Computed values

[HSE06 hybrid DFT] o-HfO2 in Pca21, #29, V_{O}-Sc_{Hf} associate, charge +2, spin 1/2, on the O site with 3 Hf at a mean 2.10 Å, about C1 symmetry, nucleus: O with 3 Hf at 2.10 to 2.14 Å, 2.59 Å from the atom with the most spin (remark: the electron may be partly the host's own): integrated p spin density inside the atomic PAW sphere = 0.031 electrons